DFT results

compound & symmetry & functional & calculated Eg [eV] \\
\hline
Ag2ZnSnSe3S & Cm & HSE06 & 0.78 \\